{"formula": "(100) Co₃V surface", "sg": "I4/mmm", "case": "5.2 Å thick film", "xc": "MEAM (force field)", "specific surface energy [J/m²]": 2.44}
{"formula": "(112̄0) AlInP₂ surface", "sg": "P3m1", "case": "10.0 Å thick film", "xc": "DFT-PBEsol", "specific surface energy [J/m²]": 0.71}
{"formula": "(110) AlScN₂ surface", "sg": "P4/mmm", "case": "4.3 Å thick film", "xc": "DFT (r2SCAN)", "remark": "doubtful: it includes the strain energy of another functional's geometry", "specific surface energy [J/m²]": 1.22}
{"formula": "(110) rocksalt TiN surface", "sg": "Fm3̄m", "case": "6.0 Å thick film", "xc": "DFT-PBEsol", "remark": "doubtful: it includes the strain energy of another functional's geometry", "specific surface energy [J/m²]": 3.03}
{"formula": "(110) Heusler InAg₂Li surface", "case": "9.4 Å thick film", "xc": "PET-OMat-S (machine-learned potential)", "specific surface energy [J/m²]": 0.64}
{"formula": "(101̄0) GaInN₂ surface", "sg": "R3̄m", "case": "5.5 Å thick film", "xc": "DFT (r2SCAN)", "remark": "doubtful: it includes the strain energy of another functional's geometry", "specific surface energy [J/m²]": 1.34}
{"formula": "L10 MnGa", "sg": "P4/mmm", "case": "(110) surface, 13.4 Å film", "xc": "DFT-PBEsol", "remark": "doubtful: it includes the strain energy of another functional's geometry", "specific surface energy [J/m²]": 1.73}
{"formula": "(100) Li₃Cl₂I surface", "sg": "I4/mmm", "case": "11.6 Å thick film", "xc": "DFT-PBEsol", "specific surface energy [J/m²]": 0.18}
{"formula": "CoFe", "sg": "Pm-3m", "case": "(110) surface, 3.9 Å film", "xc": "PET-OMat-S (machine-learned potential)", "specific surface energy [J/m²]": 2.28}
{"formula": "(001) β-Sn surface", "sg": "I4₁/amd", "case": "6.3 Å thick film", "xc": "LDA (VWN)", "remark": "doubtful: it includes the strain energy of another functional's geometry", "specific surface energy [J/m²]": 0.44, "experiment": "Sn (I41/amd): mean surface energy = 0.68 J/m² (polycrystal)"}
{"formula": "ferroelectric LiTaO3", "sg": "R3c", "case": "(11-20) surface, 10.4 Å film", "xc": "r²SCAN+D3(BJ)-ATM", "specific surface energy [J/m²]": 1.58}
{"formula": "(100) Fe₂BaOS₂ surface", "sg": "Pmmn", "case": "5.8 Å thick film", "xc": "SevenNet-0 (machine-learned potential)", "specific surface energy [J/m²]": 0.39}
{"formula": "(001) Ni₃Co₂ surface", "sg": "Immm", "case": "6.1 Å thick film", "xc": "PET-OMat-S (machine-learned potential)", "specific surface energy [J/m²]": 2.63}
{"formula": "(001) ZnMg₂ surface", "sg": "C2/m", "case": "21.3 Å thick film", "xc": "DFT (LDA)", "remark": "doubtful: it includes the strain energy of another functional's geometry", "specific surface energy [J/m²]": 0.95}
{"formula": "(112̄0) Pb₃Sn₂Si₃ surface", "sg": "P3m1", "case": "6.6 Å thick film", "xc": "PET-OMat-S (machine-learned potential)", "specific surface energy [J/m²]": 0.13}
{"formula": "(110) Sc₄YN₅ surface", "sg": "I4/m", "case": "5.1 Å thick film", "xc": "PET-MAD-S 1.6 (machine-learned potential)", "specific surface energy [J/m²]": 2.18}
{"formula": "Ge4Si3C", "sg": "R3m", "case": "(11-20) surface, 3.7 Å film", "xc": "DFT (r2SCAN)", "specific surface energy [J/m²]": 0.65}
{"formula": "Ga4AlSb5", "sg": "R3m", "case": "(11-20) surface, 6.6 Å film", "xc": "SevenNet-l3i5+D3(BJ) (machine-learned potential)", "specific surface energy [J/m²]": 0.63}
{"formula": "(101̄0) Re₂Hf surface", "sg": "P6₃/mmc", "case": "9.0 Å thick film", "xc": "DFT (r2SCAN)", "remark": "doubtful: it includes the strain energy of another functional's geometry", "specific surface energy [J/m²]": 3.07}
{"formula": "(100) W₃GeSi₅ surface", "sg": "Fmm2", "case": "4.6 Å thick film", "xc": "DFT-PBE", "remark": "doubtful: it includes the strain energy of another functional's geometry", "specific surface energy [J/m²]": 2.09}
{"formula": "(101̄0) WC surface", "sg": "P6₃/mmc", "case": "12.6 Å thick film", "xc": "WC", "remark": "doubtful: it includes the strain energy of another functional's geometry", "specific surface energy [J/m²]": 2.76, "experiment": "WC (P-6m2): mean surface energy = 2.8 J/m²"}
{"formula": "(110) InCdAg surface", "sg": "Fmmm", "case": "7.0 Å thick film", "xc": "AM05", "remark": "doubtful: it includes the strain energy of another functional's geometry", "specific surface energy [J/m²]": 0.81}
{"formula": "(111) Au surface", "sg": "Fm3̄m", "case": "12.0 Å thick film", "xc": "DFT (LDA)", "remark": "doubtful: it includes the strain energy of another functional's geometry", "specific surface energy [J/m²]": 1.26, "experiment": "Au (Fm-3m): mean surface energy = 1.4 J/m² (solid-vapor)"}
{"formula": "(100) AlGa₄As₅ surface", "sg": "I4̄", "case": "9.0 Å thick film", "xc": "PET-OMat-S+D3(BJ) (machine-learned potential)", "specific surface energy [J/m²]": 1.06}